Q: What does DFT (r2SCAN) give for V5C2 (space group C2/c)?
A: The 11 component of the elastic stiffness tensor in Voigt notation is 498 GPa, the 12 component of the elastic stiffness tensor in Voigt notation is 162 GPa, the 13 component of the elastic stiffness tensor in Voigt notation is 150 GPa, the 22 component of the elastic stiffness tensor in Voigt notation is 421 GPa, the 23 component of the elastic stiffness tensor in Voigt notation is 181 GPa and the 33 component of the elastic stiffness tensor in Voigt notation is 474 GPa.

Q: What does DFT (r2SCAN) give for Ca2Ni3CuAs4 (space group P-4m2)?
A: The λ at the reflectance dip is 490 nm and the reflectance at the dip minimum is 23 %.

Task: estimate the DFT (r2SCAN) result for Ba2Cu2Cd2S5 (space group C2/m).
Answer: first-order pressure coefficient of the electronic gap 78.0 meV/GPa, theoretical derivative of the band gap with respect to ln V -3.74 eV, theoretical dE_g^dir/d ln V -3.74 eV and bulk modulus 47.9 GPa

Q: What does DFT (r2SCAN) give for Sr2CuTeS5 (space group Cmc21)?
A: The E_above_hull is 69 meV/atom, the cohesive energy of the solid is 3.83 eV atom⁻¹, the ρ_calc is 4.16 g/cm^3 and the energy of formation including the spin-orbit interaction is -1.098 eV atom⁻¹.

Task: estimate the DFT (r2SCAN) result for Sc3MgPd4 (space group R-3m).
Answer: shear modulus G 37.4 GPa, E 101 GPa, Poisson ratio 0.35, ρ_calc 6.98 g/cm^3, bulk modulus 115 GPa and universal anisotropy index A^U 0.28

Task: estimate the hybrid DFT (HSE06) result for C4H16Cl4CuN2O2 (space group C2/c).
Answer: max abs(m) in Cu atomic spheres 0.67 μ_B

Q: What does r²SCAN+rVV10 give for Rb2AuI8 (space group C2/m)?
A: The mean atoms-in-molecules (AIM) basin volume for Rb is 30.2 Å³, the mean atoms-in-molecules (AIM) basin volume for Au is 27.8 Å³ and the mean atoms-in-molecules (AIM) basin volume for I is 47.1 Å³.

Q: What does DFT (r2SCAN) give for Li2Pd (space group P6/mmm)?
A: The E_f is -0.34 eV atom⁻¹.

Task: estimate the DFT (r2SCAN) result for La2Ta2O5Se2 (space group I4/mmm).
Answer: per-atom electron population of the occupied La(5d) states 1.4, La 5d-band center vs. EF (occupied states) -5.28 eV, per-atom electron population of the occupied La(4f) states 0.3, La 4f-band center vs. EF (occupied states) -3.67 eV, per-atom electron population of the occupied Ta(5d) states 2.7 and Ta 5d-band center vs. EF (occupied states) -5.61 eV

Task: estimate the hybrid DFT (HSE06) result for CsTlCuCl6 (space group C2).
Answer: theoretical direct band gap 3.31 eV and theoretical band-gap energy (incl. SOC) 2.94 eV

Task: estimate the DFT (r2SCAN) result for NaBiRhO4 (space group Imma).
Answer: closest Rh–O contact distance 2.03 Å, closest Na–O contact distance 2.20 Å and closest Bi–O contact distance 2.28 Å

Task: estimate the DFT (r2SCAN) result for TaPd5Ag2 (space group I4/mmm).
Answer: plasma energy ħω_p 3.67 eV, √⟨v_F²⟩ 4.94 ×10⁵ m/s, product of electrical resistivity ρ and carrier mean free path λ 20.8 ×10⁻¹⁶ Ω m², smallest principal plasma frequency 3.54 eV, highest plasma frequency ωp in any direction 3.73 eV and ρλ product along the best axis 19.5 ×10⁻¹⁶ Ω m²

Task: estimate the hybrid DFT (HSE06) result for Tl3UNp3S8 (space group R-3m).
Answer: theoretical Eg 1.20 eV

Task: estimate the hybrid DFT (HSE06) result for C8H7BrO3 (space group C2/c).
Answer: theoretical direct band gap 3.69 eV and theoretical band-gap energy (incl. SOC) 3.68 eV

Q: What does r²SCAN+rVV10 give for 1T'-WTe2 (space group P21/m)?
A: The absorptance averaged over the solar spectrum in the opaque limit is 61 %, the visible transmittance T_vis at a film thickness of 10 nm is 40 %, the hyperbolic bandwidth is 0.00 eV and the mean interband ε″ (800–2500 nm) is 11.

Q: What does DFT (r2SCAN) give for Sr7Re4O19 (space group C2/m)?
A: The first-order pressure coefficient of the electronic gap is -8.5 meV/GPa, the theoretical derivative of the band gap with respect to ln V is 0.99 eV, the theoretical dE_g^dir/d ln V is 0.71 eV, the slope of ln(magnetic moment) vs. ln(volume) is 0.88 and the bulk modulus is 116 GPa.